Simulation summary

1. triclinic Zr<sub>8</sub>ZnO<sub>9</sub> (space group P1, triclinic), middle pair: HSE06 density of states within about 0.4 eV of the Fermi level 0.203 states/eV per atom
2. monoclinic ZrTiIr (space group C2/m, monoclinic), Hf<sub>Zr</sub>, site fraction 1/12: r²SCAN+SOC density of states within about 0.4 eV of the Fermi level 0.723 states/eV per atom